Calculated properties

thermal atomic layer deposition of Mo on Mo(110) from MoBr4 and N2H4, with MoBr4 dosed first, doses: 10 Pa for 2 s then 100 Pa for 10 s, with 5 s purges
functional: a mean-field microkinetic model on optB88-vdW//rev-vdW-DF2 (worse than guessing on published processes)
remark: this model missed its lab check; saturation is unsure, as dense layers rebuild the surface; no growth of Mo, with solid MoN favoured; that may be false, as this functional puts deposition too far uphill
net GPC (Mo, 200 °C): 0.00 atoms/nm²
net GPC (Mo, 300 °C): 0.00 atoms/nm²
net GPC (Mo, 400 °C): 0.022 atoms/nm²